## gas-phase reaction Cu(acac)(PH3) → Cu(acac) + PH3, acac: acetylacetonato
a collision-limit estimate on ωB97M-V//PBE0-D3(BJ) results
remark: not checked against measurements
log10 of the upper limit to the high-pressure-limit rate constant (s⁻¹) at 200 °C: 2.5
log10 of the upper limit to the high-pressure-limit rate constant (s⁻¹) at 300 °C: 5.0
log10 of the upper limit to the high-pressure-limit rate constant (s⁻¹) at 400 °C: 6.7